Simulation summary

Formula	Space group	Method	Absorption of a small sphere in water (400 to 700 nm) [μm²/μm³]	Absorption of a small sphere in water (700 to 1350 nm) [μm²/μm³]
GaGe₄Ni₂Y₄	C2/m	r²SCAN	14	4.9
HfMoTa	I4mm	r²SCAN	11	6.4
MgNScTi₂	P4/mmm	r²SCAN	17	5.9
AlAu₂Pd	Fmmm	r²SCAN	20	4.3
Ni₈Pt	I4/mmm	r²SCAN	13	3.3
Dy₂In₁₆Pt₇	Cmmm	r²SCAN	15	5.7
AlAu₂Y₂	P4/mbm	r²SCAN	22	4.7
AlMg₅	P1	r²SCAN	4.5	1.1
Rh3InPbS2	R-3m	r²SCAN	16	4.2
CoSc₂Zr	P4/mmm	r²SCAN	15	5.6
Hf₂N₃Sc	P3̄m1	r²SCAN	58	1.3
Ca6Ir2Ag	Immm	r²SCAN	28	6.8
Al₃Au₃Sr	Pmmn	r²SCAN	22	3.5
Ti2Nb6Rh	C2/m	r²SCAN	12	3.2
GeNi₃Si₂Ti₃	P6̄2m	r²SCAN	13	4.4
CRe₂	P6₃/mmc	r²SCAN	6.8	5.3